First-principles data

rev-vdW-DF2 gives adsorbed CH2CH2I on Rh(111) with preadsorbed PF3 at 3.0 per nm² (1.01 nm² of surface per periodic cell) (remark: an adsorbed state may be short-lived) a shortest bond from adsorbate C to surface Rh of 2.12 Å, a shortest bond from adsorbate I to surface Rh of 2.63 Å, a C-H bond length within the adsorbate of 1.10 Å, a C-C bond length within the adsorbate of 1.48 Å and a C-I bond length within the adsorbate of 2.28 Å.